Calculated properties

Mg$_{2}$PdAu$_{8}$ (space group C2/m, monoclinic)
functional: r2SCAN meta-GGA
electric field gradient V$_{zz}$ at Mg: 0.08 ×10²¹ V/m²
EFG asymmetry (Mg): 0.27
magnitude of the Mg quadrupole coupling constant: 0.407 MHz
highest NQR transition frequency for Mg: 0.120 MHz
electric field gradient V$_{zz}$ at Pd: -5.89 ×10²¹ V/m²
EFG asymmetry (Pd): 0.32